{"formula": "bare W(110) surface", "case": "reaction Al(iBu)3 → Al(iBu)2* + iBu* (Al(iBu)3 = triisobutylaluminium) at a full inhibitor layer of butanethiol (bound by BuSH → C4H9S* + ½ H2; 6.1 per nm²), surface cell area 1.48 nm², p = 10 Pa", "xc": "transition-state theory on optB88-vdW//r2SCAN+rVV10", "remark": "not checked against measurements; from a constrained structure, not a true saddle; the final products' energy is unknown; with estimated vibrations", "log10 of the site-normalized net reaction rate in s⁻¹ at 150 °C, with competing channels neglected": -133.8, "log10 of the site-normalized net reaction rate in s⁻¹ at 250 °C, with competing channels neglected": -109.0, "log10 of the site-normalized net reaction rate in s⁻¹ at 350 °C, with competing channels neglected": -92.1}
{"formula": "TiN(100) (clean surface)", "case": "reaction [C2H3O2]* + Ru(cymene)(chd) → [C2H3O2]Ru(cymene)* + chd (Ru(cymene)(chd) = (1,3-cyclohexadiene)(p-cymene)ruthenium) at a full inhibitor layer of acetic acid (bound by AcOH → C2H3O2* + ½ H2; 5.6 per nm²), less one molecule per cell,, surface cell area 1.78 nm², p = 10 Pa", "xc": "transition-state theory on rev-vdW-DF2//r2SCAN+rVV10", "remark": "not checked against measurements; a higher saddle may lie on the way; a spectator ligand has slipped on or left its metal; from a constrained structure, not a true saddle; with estimated vibrations", "log10 of the site-normalized net reaction rate in s⁻¹ at 150 °C, with competing channels neglected": -38.2, "log10 of the site-normalized net reaction rate in s⁻¹ at 250 °C, with competing channels neglected": -31.3, "log10 of the site-normalized net reaction rate in s⁻¹ at 350 °C, with competing channels neglected": -26.7}
{"formula": "alpha-cristobalite SiO₂(101) with 4.9 surface hydroxyls per nm² present as single silanols", "case": "reaction O-H* + Ru(PhEt)(Et-chd) → O-Ru(Et-chd)(PhEt·H)* (Ru(PhEt)(Et-chd) = (1-ethyl-1,4-cyclohexadiene)(ethylbenzene)ruthenium), surface cell area 1.63 nm², p = 10 Pa", "xc": "transition-state theory on ωB97M-V//r2SCAN+rVV10", "remark": "r2SCAN+rVV10 missed its lab check on sticking probabilities; a lower path may exist; the product can fall back, so it assumes a further step that takes 1 s; with estimated vibrations", "log10 of the site-normalized net reaction rate in s⁻¹ at 150 °C, with competing channels neglected": -16.5, "log10 of the site-normalized net reaction rate in s⁻¹ at 250 °C, with competing channels neglected": -14.0, "log10 of the site-normalized net reaction rate in s⁻¹ at 350 °C, with competing channels neglected": -13.8, "log10 of the site-normalized net reaction rate in s⁻¹ at 450 °C, with competing channels neglected": -14.1}
{"formula": "amorphous HfO₂ film surface with an areal OH density of 6.7/nm²", "case": "reaction MoCl5 → MoCl4* + Cl* at a full inhibitor layer of acetylacetone (enol) (bound by Hacac + OH* → C5H7O2* + H2O; 3.3 per nm²), surface cell area 1.19 nm², p = 10 Pa", "xc": "transition-state theory on r2SCAN+rVV10", "remark": "not checked against measurements; an electron may have moved between the precursor and the surface; from a constrained structure, not a true saddle; in the adsorbed product the ligand only bridges to the surface; one patch of a glass that a learned potential made; the adsorbed precursor is ionized, so this holds only at about one per cell; the product can fall back, so it assumes a further step that takes 1 s; the top may be a constrained point on the way into the layer; the top of the way in, as none of the reaction's own was located; with estimated vibrations", "log10 of the site-normalized net reaction rate in s⁻¹ at 250 °C, with competing channels neglected": -17.2, "log10 of the site-normalized net reaction rate in s⁻¹ at 400 °C, with competing channels neglected": -16.5, "log10 of the site-normalized net reaction rate in s⁻¹ at 550 °C, with competing channels neglected": -16.0}
{"formula": "bare Ru(0001) surface", "case": "reaction HfCl4 → HfCl3* + Cl* at a full inhibitor layer of p-toluidine (bound by toluidine → C7H8N* + ½ H2; 1.9 per nm²), less one molecule per cell,, surface cell area 1.57 nm², p = 10 Pa", "xc": "transition-state theory on r2SCAN+rVV10", "remark": "not checked against measurements; the product can fall back, so it assumes a further step that takes 1 s; with estimated vibrations", "log10 of the site-normalized net reaction rate in s⁻¹ at 150 °C, with competing channels neglected": 4.0, "log10 of the site-normalized net reaction rate in s⁻¹ at 250 °C, with competing channels neglected": 3.5, "log10 of the site-normalized net reaction rate in s⁻¹ at 350 °C, with competing channels neglected": 3.1}
{"formula": "bare Mo(110) surface", "case": "reaction AlCl3 → AlCl* + Cl* + Cl* at a full inhibitor layer of aniline (bound by aniline → C6H6N* + ½ H2; 2.6 per nm²), less one molecule per cell,, surface cell area 1.54 nm², p = 10 Pa", "xc": "transition-state theory on r2SCAN+rVV10", "remark": "not checked against measurements; the product can fall back, so it assumes a further step that takes 1 s; with estimated vibrations", "log10 of the site-normalized net reaction rate in s⁻¹ at 150 °C, with competing channels neglected": -2.0, "log10 of the site-normalized net reaction rate in s⁻¹ at 250 °C, with competing channels neglected": -1.7, "log10 of the site-normalized net reaction rate in s⁻¹ at 350 °C, with competing channels neglected": -1.4}
{"formula": "bare Cu(111) surface", "case": "reaction [C4H7O2]* + Ru(EtCp)2 → EtCp* + [C4H7O2]Ru(EtCp)* (Ru(EtCp)2 = bis(ethylcyclopentadienyl)ruthenium) at a full inhibitor layer of butanoic acid (bound by nPrCOOH → C4H7O2* + ½ H2; 6.1 per nm²), less one molecule per cell,, surface cell area 1.48 nm², p = 10 Pa", "xc": "transition-state theory on rev-vdW-DF2//r2SCAN+rVV10", "remark": "not checked against measurements; a surface atom is drawn up, over an unknown barrier; from a constrained structure, not a true saddle; the final products' energy is unknown; with estimated vibrations", "log10 of the site-normalized net reaction rate in s⁻¹ at 150 °C, with competing channels neglected": -64.1, "log10 of the site-normalized net reaction rate in s⁻¹ at 250 °C, with competing channels neglected": -52.0, "log10 of the site-normalized net reaction rate in s⁻¹ at 350 °C, with competing channels neglected": -43.7}